HF2⁻-mediated Si–O bond breaking with NH4⁺ participation in the SiO2 model compound Si(OSiH3)(OH)2-OH in water, 3 extra explicit H2O, [preassociated etchant] = 1 M, associative mechanism; PBE0-D3(BJ)/SMD//B3LYP-D4 (remark: this method missed its lab check); free energy of activation ΔG_act (25 °C, max. rise from reactants or any prior minimum) 44.1 kJ mol⁻¹; log10 k (Eyring, per bond, k in s⁻¹, 25 °C, 1 M preassociated etchant) 5.1
the aqueous cleavage of the Si-C bond of SiF3-CH=CH2 (a cluster model of a low-k film, as made or after a plasma) by F⁻, 3 further explicit waters, etchant at 1 mol/L, associative path; ωB97M-V/C-PCM//B3LYP-D4 (remark: this method missed its lab check); free energy of activation ΔG_act (25 °C, max. rise from reactants or any prior minimum) 111.2 kJ mol⁻¹; log10(k_Eyring/s⁻¹) per bond at 25 °C with 1 mol/L etchant -6.7
aqueous cleavage of the Si-Br bond of Si(SiH3)3-Br (a cluster model of silicon after a halogen's etch) by HO2⁻ (keeping its O-O bond), microsolvated by 3 extra waters, 1 mol/L etchant, associative route, not the most favorable path found; ωB97M-V/SMD//B3LYP-D4 (remark: this method missed its lab check; rough, as a constrained structure stands in for a saddle); free energy of activation ΔG_act (25 °C, max. rise from reactants or any prior minimum) 22.0 kJ mol⁻¹
Al–O bond cleavage in Al(OH)2(H2O)-OAl(OH)2(H2O) (a cluster model of Al2O3) by HBr in aqueous solution, 3 extra explicit H2O, [etchant] = 1 M (pre-associated), not the lowest path found, metal first coordinates the incoming group; ωB97M-V/SMD//B3LYP-D4 (remark: this method missed its lab check; the vibrations don't confirm a saddle; the metal has fewer neighbors than in many solids, so may react far more easily than its film; the metal may hold too few waters; ωB97M-V's barriers on metals are below measured ones; forms with a further bridge, which can be much lower, were left out); free energy of activation ΔG_act (25 °C, max. rise from reactants or any prior minimum) 65.3 kJ mol⁻¹